Simulation summary

We ran HSE06 on r²SCAN geometries on an O atom (bonded to 2 Ga and 1 Zn; 3.25 Å from the defect) at an O vacancy (charge 0; the missing O was bonded to 2 In and 1 Zn; nearest metals In at 1.8 Å, In at 1.8 Å, Zn at 2.9 Å, Zn at 3.4 Å and Ga at 3.6 Å) in amorphous InGaZnO4 (remark: such values missed their lab check; a learned potential made the glass) and found that its quadrupole coupling C_Q of ¹⁷O is 6.30 MHz.